Simulation summary

* Sn3S2Se4 (P3m1): TPSS (remark: doubtful: it includes the strain energy of another functional's geometry) formation enthalpy -0.41 eV atom⁻¹